Simulation summary

titanium-doped Hf0.5Zr0.5O2, monoclinic P21/c polymorph, 3.12% cation-site doping, stress-free, one quasi-random Zr16Hf15TiO64 cell; HSE06 hybrid DFT; εr^S (static, mean): 18.8; smallest principal static relative permittivity, strain-clamped: 15.6; ε2^S (static, ε1^S ≤ ε2^S ≤ ε3^S, principal values): 19.4; maximum principal value of the clamped static dielectric tensor (constant strain): 21.5
SrTiO3 perovskite with 2 Ta on Ti sites and 1 strontium vacancy per 8 f.u., lowest arrangement found, stress-free, space group P2, pseudocubic axes a ≤ b ≤ c, single domain at 0 K and fixed strain; DFT-LDA (remark: the same calculation in r2SCAN+rVV10 missed its lab check; the cell is polar, so this may be a frozen ferroelectric's response; omits the quantum motion that keeps real SrTiO3 non-polar); orientationally averaged static dielectric constant: 134; εs along a: 163; static dielectric tensor component εbb: 182; c-axis static κ: 57.8
Al-substituted polar orthorhombic ZrO2 with Al on 6.25% of cation sites and 1.56% of the O sites vacant to compensate it, stress-free, one quasi-random Zr30Al2O63 cell; r2SCAN+rVV10; εr^S (static, mean): 29.5; κ along the long axis a (static, fixed strain): 20.9; b-axis static k value at fixed strain: 28.3; clamped static relative permittivity along the polar axis c: 39.3
t-phase (P42/nmc) ZrO2 with La and Ce dopants on 6.25% and 3.12% of the cation sites and compensating vacancies on 1.56% of the O sublattice, stress-free, one quasi-random Zr29La2CeO63 cell; DFT-LDA (remark: the same calculation in r2SCAN+rVV10 missed its lab check); εr^S (static, mean): 38.1; smallest principal static relative permittivity, strain-clamped: 26.5; ε2^S (static, ε1^S ≤ ε2^S ≤ ε3^S, principal values): 37.9; maximum principal value of the clamped static dielectric tensor (constant strain): 49.9
monoclinic (P21/c) ZrO2 with Ga on 6.25% of the cation sites and compensating vacancies on 1.56% of the O sites, clamped to the polar phase's (001) plane at -3% biaxial strain, in its own lowest orientation, one quasi-random Zr30Ga2O63 cell; DFT (PBEsol) (remark: not checked against measurements); εr^S (static, mean): 19.5; ε⊥ at constant strain (long axis ∥ film normal, twofold axis in the film plane): 16.7; direction-averaged optical permittivity: 5.28; smallest principal static relative permittivity, strain-clamped: 16.4; ε2^S (static, ε1^S ≤ ε2^S ≤ ε3^S, principal values): 20.3; maximum principal value of the clamped static dielectric tensor (constant strain): 21.9
anatase polymorph of TiO2 with 2 O-site vacancies and substitution of 4 Ti by Al per 16 formula units, lowest arrangement found, stress-free, space group P-1, the ideal anatase cell's axes a ≤ b, single domain at 0 K and fixed strain; DFT-LDA (remark: the same calculation in r2SCAN+rVV10 missed its lab check; a lower form of the anatase cell exists); orientationally averaged static dielectric constant: 18.1; εs along a: 17.2; static dielectric tensor component εbb: 20.3; c-axis static κ: 16.8
tin-doped Hf0.5Zr0.5O2, monoclinic P21/c polymorph, 37.5% cation-site doping, stress-free, one quasi-random Sn12Hf10Zr10O64 cell; DFT (PBEsol) (remark: the monoclinic phase is strongly distorted); εr^S (static, mean): 20.8; smallest principal static relative permittivity, strain-clamped: 15.3; ε2^S (static, ε1^S ≤ ε2^S ≤ ε3^S, principal values): 20.3; maximum principal value of the clamped static dielectric tensor (constant strain): 26.6
Hf0.5Zr0.5O2:Ca (6.25 cat%) in the monoclinic P21/c phase with compensating V_O on 3.12% of sites, clamped to the polar phase's (001) plane at +2% biaxial strain, in its own lowest orientation, one quasi-random Hf15Zr15Ca2O62 cell; r2SCAN meta-GGA (remark: not checked against measurements); εr^S (static, mean): 18.4; static permittivity normal to the film at fixed strain, with its long axis in the film's plane and its twofold axis in the film's plane: 20.4; direction-averaged optical permittivity: 4.56; smallest principal static relative permittivity, strain-clamped: 15.8; ε2^S (static, ε1^S ≤ ε2^S ≤ ε3^S, principal values): 18.9; maximum principal value of the clamped static dielectric tensor (constant strain): 20.5
rutile TiO2 supercell (16 formula units) containing 1 oxygen vacancy and 2 Al substituting for Ti, lowest arrangement found, (001) film at -2% biaxial strain, space group Fmm2, the ideal rutile cell's axes a ≤ b, single domain at 0 K and fixed strain; r2SCAN+rVV10 with PBEsol's Born charges and ε∞ (remark: this method missed its lab check; the rutile cell can't hold a distortion that may lower it; functionals disagree over twofold along one direction; functionals disagree on whether it's polar; the cell is polar, so this may be a frozen ferroelectric's response; undoped rutile TiO2 comes out much too soft); orientationally averaged static dielectric constant: 157; static relative permittivity along the film normal: 336; εs along a: 68.2; static dielectric tensor component εbb: 68.2; c-axis static κ: 336
Ge-substituted Pca2₁ ZrO2, 6.25% of cation sites, (111) film at +2% biaxial strain, one quasi-random Zr30Ge2O64 cell; DFT-LDA (remark: not checked against measurements); εr^S (static, mean): 29.9; clamped out-of-plane dielectric constant of the film (static): 31.9; direction-averaged optical permittivity: 5.42; κ along the long axis a (static, fixed strain): 21.0; b-axis static k value at fixed strain: 31.7; clamped static relative permittivity along the polar axis c: 37.1
Ruddlesden-Popper Sr2TiO4 with 1 Sr replaced by La and 1 Ti replaced by Al per 4 formula units, lowest arrangement found, stress-free, space group Pmm2, the ideal Ruddlesden-Popper cell's axes a ≤ b, single domain at 0 K and fixed strain; DFT-LDA (remark: the same calculation in r2SCAN+rVV10 missed its lab check); orientationally averaged static dielectric constant: 39.3; εs along a: 49.4; static dielectric tensor component εbb: 49.4; c-axis static κ: 19.2
HfO2:Er (12.5 cat%) in the monoclinic P21/c phase with compensating V_O on 3.12% of sites, stress-free, one quasi-random Hf28Er4O62 cell; DFT (PBEsol); εr^S (static, mean): 17.9; smallest principal static relative permittivity, strain-clamped: 15.5; ε2^S (static, ε1^S ≤ ε2^S ≤ ε3^S, principal values): 18.3; maximum principal value of the clamped static dielectric tensor (constant strain): 20.0
tetragonal (P42/nmc) ZrO2 with Ce on 18.8% of the cation sites, stress-free, one quasi-random Zr26Ce6O64 cell; r2SCAN meta-GGA (remark: the same calculation in r2SCAN+rVV10 missed its lab check); εr^S (static, mean): 51.7; smallest principal static relative permittivity, strain-clamped: 22.2; ε2^S (static, ε1^S ≤ ε2^S ≤ ε3^S, principal values): 64.1; maximum principal value of the clamped static dielectric tensor (constant strain): 68.8
ZrO2:Er (12.5 cat%) in the monoclinic P21/c phase with compensating V_O on 3.12% of sites, stress-free, one quasi-random Zr28Er4O62 cell; DFT-LDA; εr^S (static, mean): 18.9; smallest principal static relative permittivity, strain-clamped: 16.3; ε2^S (static, ε1^S ≤ ε2^S ≤ ε3^S, principal values): 19.3; maximum principal value of the clamped static dielectric tensor (constant strain): 21.1
TiO2 with a rutile-type crystal structure, (101) film strained 25% of the way to the lattice of MoO2, space group P1, the ideal rutile cell's axes, single domain at 0 K and fixed strain; DFT (PBEsol) (remark: the same calculation in r2SCAN+rVV10 missed its lab check; its symmetry isn't settled; undoped rutile TiO2 comes out much too soft); orientationally averaged static dielectric constant: 352; static relative permittivity along the film normal: 445; εs along a: 195; static dielectric tensor component εbb: 216; c-axis static κ: 650
Y–Ga co-doped polar o-phase ZrO2 (Pca2_1) with Y on 6.25% and Ga on 6.25% of cation sites, compensated by vacancies on 3.12% of O sites, stress-free, one quasi-random Zr28Y2Ga2O62 cell; r2SCAN meta-GGA (remark: the polar phase is strongly distorted; linear only in small fields); εr^S (static, mean): 33.2; κ along the long axis a (static, fixed strain): 21.2; b-axis static k value at fixed strain: 28.3; clamped static relative permittivity along the polar axis c: 50.1